formula & system & method & remark & C_Q(²H) [MHz] & electric field gradient asymmetry parameter \\
\hline
InGaZnO$_{4}$ (amorphous, low density, 5.24 g/cm³) & H atom (of a hydroxyl; nearest O at 0.966 and 2.44 Å; its O has Ga at 1.89 Å (which has 4 O), Zn at 1.97 Å (4 O)) at an O vacancy holding two H (charge +2; as one H on metal and a hydroxyl; the missing O was bonded to 2 Ga and 1 Zn; nearest metals Ga at 1.7 Å, Ga at 1.9 Å, In at 4.0 Å, Ga at 4.0 Å and Zn at 4.2 Å) & r²SCAN & such values missed their lab check, which had only other elements; a learned potential made the glass & 0.295 & 0.08 \\